Computed values

1. breakdown of Mo(CH2CHCH2)4 already adsorbed on molybdenum (110) into Mo(CH2CHCH2)3* and CH2CHCH2*: rev-vdW-DF2 (remark: this method puts whole depositions too far uphill) ΔrE for separately adsorbed species -4.38 eV